crystal, space group, system, functional, remark, highest zone-center phonon frequency [cm⁻¹]
Co2RhAl3, Cmmm, on the lattice of Ru2RhAl3, r2SCAN, without LO-TO splitting, 328